Calculated properties

According to DFT-r2SCAN, Mg on Sc's site next to a vacancy of O in cubic Sc2O3 (Ia-3) (charge -1, on the Sc site with 6 O at 2.12 Å) (remark: leaves out electrons in basins with no nucleus) has a 2-atom average of the O net atomic charge (Bader) at 2.2 Å from the defect center of -1.44 e, a 2-atom average of the O net atomic charge (Bader) at 2.5 Å from the defect center of -1.42 e, a Bader charge of one Sc atom 2.5 Å from the defect center (lower value of the 2 types at that distance) of 1.70 e, a Bader charge on a single Sc atom at 2.5 Å from the defect centre, the higher of 2 distinct values there of 1.82 e, a Bader atomic charge at a single Sc site (distance to defect centre: 2.8 Å) of 1.76 e and a 2-atom average of the O net atomic charge (Bader) at 3.2 Å from the defect center of -1.40 e. According to DFT-PBEsol, a 3-atom Mo cluster on TiN(111), with a full layer of NH in the places of the next N (unreacted with the surface) (remark: the same calculation in r2SCAN+rVV10 missed its lab check; rests on an intact structure that is metastable against reacting with the surface; an idealized termination) has an energy of the heaped or upright form relative to the flat-lying form of -0.09 eV. According to B3LYP-D4/C-PCM with no outer waters, aqueous [Co(C3H4N2)(OH)(H2O)4]²⁺ (octahedral, singlet, ligand bound by 1 ring N, protonated at ring N; ligand, in any protonation state: imidazole) has an internuclear distance between the most positively charged H and the O bonded to it of 0.974 Å, a zero-point energy of 506.1 kJ/mol and a coordination number of cobalt of 6. According to DFT-r2SCAN, a Si monovacancy near the interface between SiO2 and Si(111) (1.5 Å deep on the Si side of interface 2, 4 Si bonds at the site) (remark: one site in one model; includes a wider rearrangement of the stack; the carrier is trapped on other atoms nearby; the same calculation in HSE06 missed its lab check) has a (0/-1) charge transition level above the Si VBM of 0.76 eV.